DFT-PBEsol gives SiSe2O6 in P21/c a mean electronic relative permittivity of 3.595 and a long-wavelength refractive index (mean over directions) of 1.896. optB88-vdW predicts that RhNaRb2I6 in P-3m1, #164 (remark: doubtful) has an electron effective mass of 0.74 m_e.